Computed values

compound, space group, functional, θ_D^el [K]
FeSbO4, "Cmmm, orthorhombic", r²SCAN, 606.6
Lu3Y2LaN6, "C2/m, monoclinic", PET-MAD-S 1.6 (machine-learned potential), 498.8
Ga2Zr6P, "P-62m, hexagonal", HSE, 417.4
Ir12Co2Ni, I4/m, PET-OMat-S (machine-learned potential), 411.8
GaIn5P6, "C2, monoclinic", SevenNet-0 (machine-learned potential), 281.4
Zr12AlGaO2, R-3, SevenNet-0 (machine-learned potential), 186.1
InZrSc2, "I4/mmm, tetragonal", GGA-PBEsol, 316.3
Sc4BBr3Cl2, "C2/m, monoclinic", GGA-PBEsol, 299.3
PbBa2F6, "Immm, orthorhombic", r²SCAN, 259.6
Nb6Ti2Zr, "C2/m, monoclinic", GGA-PBEsol, 234.7
Al3Ga2As3Sb2, "Imm2, orthorhombic", PET-OMAD-S (machine-learned potential), 298.4
CdZn4Te5, I-4, GGA-PBEsol, 209.5
AgAuZr2, "I4/mmm, tetragonal", GGA-PBEsol, 234.7
LiNaB2C2, "Pmm2, orthorhombic", PET-OMAD-S (machine-learned potential), 968.5
SrScAgTe3, Cmcm, PET-OMAD-S (machine-learned potential), 183.8
BiAsS3, "Pnma, orthorhombic", GGA-PBEsol, 183.2